Calculated properties

| Crystal | Space group | Case | Theory | Remark | Result |
|---|---|---|---|---|---|
| GeC$_2$N$_4$ | Pn-3m | - | r2SCAN | without LO-TO splitting | maximum zone-center phonon frequency (no LO-TO splitting) 2450 cm⁻¹ |
| CsRbOsO$_2$F$_4$ | Cm | biaxially strained by -3% in the (001) plane | PBEsol | doubtful | mean high-frequency relative permittivity 2.763; zero-frequency electronic refractive index (directional average) 1.662 |